Simulation summary

Formula & Case & Theory & Remark & Result \\
\hline
hydroxylated (101) surface of α-cristobalite SiO₂, 4.9 OH nm⁻², all single silanols & reaction O-H* + VOCl3 → O-VCl3(OH)* (addition across a double bond), surface cell area 1.63 nm² & transition-state theory on ωB97M-V//r2SCAN+rVV10 & not checked against measurements; a lower path may exist & log10 of the rate constant of crossing the barrier in s⁻¹ (from the adsorbed state, 300 °C) 1.9; log10 of the rate constant of crossing the barrier in s⁻¹ (from the adsorbed state, 400 °C) 3.4 \\
otherwise H-covered Ge(001)-2×1 & reaction Ga(CH3)2* + H* → GaCH3* + CH4(g) (elimination from an adsorbed fragment; the group's CH3 leaves with the other site's H) at the two atoms of one dimer (Ge-Ga(CH3)2 and Ge-H), 2.56 nm² cell & transition-state theory on rev-vdW-DF2//r2SCAN+rVV10 & not checked against measurements & log10 of the rate constant of crossing the barrier in s⁻¹ (300 °C) -1.4; log10 of the rate constant of crossing the barrier in s⁻¹ (400 °C) 0.7; log10 of the rate constant of crossing the barrier in s⁻¹ (500 °C) 2.2 \\